Simulation summary

compound	space group	theory	bulk modulus [GPa]
TaW	Cmmm	DFT-r2SCAN	257
InSrBa<sub>2</sub>	P4mm	PET-OMAD-S (machine-learned potential)	13
ZrTe	P-6m2	DFT-PBEsol	105
SnTiBa<sub>2</sub>S<sub>6</sub>	Fm-3m	MACE-MPA-0 (machine-learned potential)	66